DFT results

Formula  Space group  Functional  Remark  Formation enthalpy [eV per atom]
Mo2Re2S5Se3  Pm  vdW-DF2  doubtful: it includes the strain energy of another functional's geometry  -0.4
TiPt2Al4  R-3m  hybrid DFT (HSE06)  doubtful: it includes the strain energy of another functional's geometry  -1.0
In2BSb3  I-4m2  GAM  doubtful: it includes the strain energy of another functional's geometry  0.4
SnSi6C7  R3  DFT (r2SCAN)  -  -0.2
Ge7Sb  R3m  DFT-PBEsol  -  0.2
CsLiCdO2  P-1  r2SCAN+D4  doubtful: it includes the strain energy of another functional's geometry  -1.5
Sr3Au6Zn3Al2Ga  F222  DFT (r2SCAN)  -  -0.6
FrNa2Li3P2  R-3m  BEEF-vdW  doubtful: it includes the strain energy of another functional's geometry  -0.4